Simulation summary

Crystal	Case	Theory	Remark	Segregation energy from the film's middle (negative if favorable) [eV per Ba]
freestanding (-111)-oriented monoclinic HfO2 (P21/c) thin film with a thickness of 6 cation layers	adsorbate-free, 1 Ba substituted for Hf and 1 O removed per 44 Å² cell, Ba at surface cation sites	PBEsol on r²SCAN+rVV10 geometries	the same calculation in r2SCAN+rVV10 missed its lab check	-3.071